First-principles data

compound, symmetry, system, method, result
PtNiGe2, Pm, -1.2% biaxial strain in the (100) plane, r2SCAN meta-GGA, longest distance from Ge to its first shell of neighbours 2.936 Å; strain normal to the (100) plane 1.373 %
Si2GeC3, Cm, -0.8% biaxial strain in the (100) plane, r2SCAN meta-GGA, longest distance from Ge to its first shell of neighbours 1.980 Å; strain normal to the (100) plane 0.152 %
SnGe5, Cm, at 1 GPa, r2SCAN meta-GGA, longest distance from Ge to its first shell of neighbours 2.618 Å
ZrCo5NiGe6, Cmm2, -2% biaxial strain in the (010) plane, r2SCAN meta-GGA, longest distance from Ge to its first shell of neighbours 2.620 Å; strain normal to the (010) plane 1.408 %
Ti5Ge2Si3, P2/m, at 1.5 GPa, r2SCAN meta-GGA, longest distance from Ge to its first shell of neighbours 2.851 Å; change in volume -1.073 %
PtGe6S2Se5, C2/m, at 2 GPa, DFT (PBEsol), longest distance from Ge to its first shell of neighbours 2.919 Å; change in volume -3.804 %
HfTiGe2O8, Imm2, +1.5% biaxial strain in the (001) plane, HSE06 hybrid DFT, longest distance from Ge to its first shell of neighbours 2.046 Å; strain normal to the (001) plane -0.928 %
Ba4Sr3MgGe4, Pm, +1.5% biaxial strain in the (001) plane, HSE06 hybrid DFT, longest distance from Ge to its first shell of neighbours 3.854 Å; strain normal to the (001) plane -1.530 %
Bi2GeO5, Cmc21, -3% biaxial strain in the (001) plane, r2SCAN meta-GGA, longest distance from Ge to its first shell of neighbours 1.799 Å; strain normal to the (001) plane 1.806 %
Mn5CuGe2, Amm2, -3% uniaxial strain along [010], r2SCAN meta-GGA, longest distance from Ge to its first shell of neighbours 2.741 Å; mean transverse strain 0.590 %
Zr3Ni4Si3Ge, Imm2, -2% biaxial strain in the (001) plane, r2SCAN meta-GGA, longest distance from Ge to its first shell of neighbours 2.790 Å; strain normal to the (001) plane 1.430 %
Ti2SiGe, C2/m, +0.5% biaxial strain in the (100) plane, r2SCAN meta-GGA, longest distance from Ge to its first shell of neighbours 3.147 Å
nickel digermanide, Cmce, -, r2SCAN meta-GGA, longest distance from Ge to its first shell of neighbours 3.062 Å
SnGeS2Se2, Cm, -1% biaxial strain in the (100) plane, HSE06+D3, longest distance from Ge to its first shell of neighbours 2.535 Å; strain normal to the (100) plane 0.537 %
VTiTaGe3, Imm2, at 15 GPa, r2SCAN meta-GGA, longest distance from Ge to its first shell of neighbours 2.558 Å; change in volume -8.660 %
germyl chloride, Cmc21, at 3 GPa, HSE06+D3, longest distance from Ge to its first shell of neighbours 1.507 Å; change in volume -21.02 %
FeCo2Ge4, C2/m, +2.4% biaxial strain in the (001) plane, DFT (PBEsol), longest distance from Ge to its first shell of neighbours 2.438 Å; strain normal to the (001) plane -1.805 %
SnGe11, C222, -1.5% biaxial strain in the (010) plane, r2SCAN meta-GGA, longest distance from Ge to its first shell of neighbours 2.584 Å; strain normal to the (010) plane 1.063 %
VCoGe, Pnma, +1% biaxial strain in the (100) plane, r2SCAN meta-GGA, longest distance from Ge to its first shell of neighbours 2.610 Å; strain normal to the (100) plane -0.929 %
GeAsSe, Pnna, -, r2SCAN+D3(BJ), longest distance from Ge to its first shell of neighbours 2.472 Å
AgGe2Te3, C2/c, -1% biaxial strain in the (010) plane, r2SCAN meta-GGA, longest distance from Ge to its first shell of neighbours 3.023 Å; strain normal to the (010) plane 0.955 %
Hg3GeO4, P1, -, r2SCAN+D3(BJ), longest distance from Ge to its first shell of neighbours 1.781 Å
Pd2Pt4Ge3, Amm2, -1% uniaxial strain along [010], r2SCAN meta-GGA, longest distance from Ge to its first shell of neighbours 2.826 Å; mean transverse strain 0.427 %
Ba3Ge2Si2, Immm, +1.5% biaxial strain in the (001) plane, r2SCAN meta-GGA, longest distance from Ge to its first shell of neighbours 2.515 Å; strain normal to the (001) plane -0.698 %